Calculated properties

trigonal SrIr2O6 (space group P-31m, #162) was studied in HSE06 hybrid DFT, where its calculated minimum direct band gap equals 1.37 eV.

cubic RhAsTe (space group P2_13, #198) was studied in r2SCAN meta-GGA, where its E_f equals -0.55 eV atom⁻¹.

tetragonal Ti2Nb2Te (space group P4/nmm, #129) was studied in r²SCAN+rVV10, where its shear elastic modulus equals 39 GPa and its tensile modulus equals 99 GPa.

tetragonal CoNi2H4 (space group P4/mmm, #123) was studied in r2SCAN meta-GGA, where its crystal density equals 6.59 g/cc, its cohesive energy Ec equals 3.27 eV atom⁻¹ and its density of states at the Fermi level equals 0.377 per eV per atom.

Within r²SCAN+rVV10, tetragonal TlYTe4 (space group I4/mcm, #140) is found to have a bulk modulus B of 37 GPa.

Y2Ir3Al (space group R-3m) was studied in r2SCAN meta-GGA, where its bulk modulus B equals 172 GPa.

monoclinic ordered InGaGe0.5Si0.5As1.5P0.5 (space group Cm, #8) (donors: 10, acceptors: 10, bias: 0.3) was studied in HSE06 with spin-orbit coupling, where its calculated excess of the smallest direct bandgap over the fundamental bandgap equals 0.00 eV and its DOS effective mass of electrons in the n region equals 0.19 m_0.

trigonal K2SnNb3O9 (space group P3m1, #156) was studied in r2SCAN meta-GGA, where its E_f equals -2.56 eV atom⁻¹.

hexagonal WO3 (space group P6, #168) was studied in r2SCAN meta-GGA, where its shear elastic modulus equals 48 GPa and its tensile modulus equals 129 GPa.

Within r²SCAN+U, monoclinic Rb5Cu5O8(O2)2 (space group C2/m, #12) is found to have a crystal density of 3.23 g/cc and a ΔE vs. competing phases of 76 meV/atom.

Within r2SCAN meta-GGA, the (100) surface of NbRuB (space group Pmma) is found to have a surface energy γ of 2.99 J/m2.

Within r2SCAN meta-GGA, orthorhombic Nb3GaC (space group Cmcm, #63) is found to have a calculated band gap of 0.00 eV.

Within r2SCAN meta-GGA, tetragonal Au2In3Sn (space group P-4m2, #115) is found to have an RMS Fermi velocity vF,rms of 10.42 10⁵ m/s, an ωp,a of 6.31 eV, a b-axis plasma energy ħω_p of 6.31 eV and a c-axis plasma frequency of 6.08 eV.

rhombohedral CaGd2ThAs4 (space group R-3m, #166) was studied in r²SCAN+rVV10, where its E_f equals -1.62 eV atom⁻¹.

tetragonal Ag5(PO4)Se (space group P4/nmm, #129) was studied in BSE on r²SCAN, where its O K-edge linear dichroism equals 0.26 Mb and its energy of the first O K-edge peak below the conduction band minimum (BSE) equals -2.6 eV.

Mg2Ga4Al (space group I4/mmm) was studied in r2SCAN meta-GGA, where its E_f equals -0.11 eV atom⁻¹.

trigonal TlAg2InO4 (space group P-3m1, #164) was studied in HSE06 hybrid DFT, where its E_f equals -0.73 eV atom⁻¹.

HfSe2S (space group P21/m) (carriers: both) was studied in HSE06 hybrid DFT, where its min[E_VB1(k) − E_VB2(k)] for the top two valence bands near the VBM (HSE06) equals 0.04 eV, its HSE06 contrast between electron and hole directions equals 54.9 and its average effective mass of the heavier carrier (HSE06) equals 1.29 m_0.

chalcopyrite CaGeN2 was studied in r2SCAN meta-GGA, where its bulk modulus B equals 126 GPa.

Within r²SCAN+rVV10, monoclinic InAsSe3 (space group Cm, #8) is found to have a crystal density of 5.66 g/cc and a cohesive energy Ec of 3.15 eV atom⁻¹.

Within r2SCAN meta-GGA, tetragonal Mn5Fe4Sb2Se5 (space group I4/mmm, #139) is found to have a bulk modulus B of 73 GPa.

monoclinic In2O3 (space group C2/m, #12) was studied in r2SCAN meta-GGA, where its E_f equals -1.76 eV atom⁻¹. Experimentally, In2O3 (Ia-3) has a formation enthalpy of -930.9 kJ/mol (298 K).

Within DFT (PBEsol), orthorhombic AuGa(110) (space group Pnma, #62) is found to have an electron work function of 4.47 eV.

Within r²SCAN+rVV10, monoclinic Ag2HgGeSe3S(001) (space group Cm, #8) (remark: may be polar) is found to have a surface energy γ of 0.85 J/m2.

tetragonal CaY4As4Te (space group I4/m, #87) was studied in r2SCAN meta-GGA, where its crystal density equals 5.23 g/cc, its cohesive energy Ec equals 5.00 eV atom⁻¹ and its density of states at the Fermi level equals 0.02 per eV per atom.

triclinic CsRb3Hf4Ge3O16(1-11) (space group P1, #1) was studied in r2SCAN meta-GGA, where its surface energy γ equals 0.65 J/m2.

Within r²SCAN+rVV10, zinc-blende MnS is found to have an E_f of -1.10 eV atom⁻¹. As measured, it has a formation enthalpy of -47.6 kcal/mol (β, sphalerite, 298 K).

Nb2O3F3 (space group P2) was studied in HSE06 hybrid DFT, where its E_f equals -2.91 eV atom⁻¹.

orthorhombic Nb6InSi (space group Pmna, #53) was studied in r2SCAN meta-GGA, where its shear elastic modulus equals 56 GPa and its tensile modulus equals 151 GPa.

Within r²SCAN+rVV10, VMoTe2Cl6O3F7 (space group Pm) is found to have a shear elastic modulus of 11 GPa and a tensile modulus of 29 GPa.

Within r2SCAN meta-GGA, tetragonal Co4Be17Al3 (space group P-4m2, #115) is found to have a bulk modulus B of 159 GPa.

T2-MgAl2C2 (space group P-3m1, #164) was studied in r²SCANh, where its magnetic moment equals 0.00 μB/atom.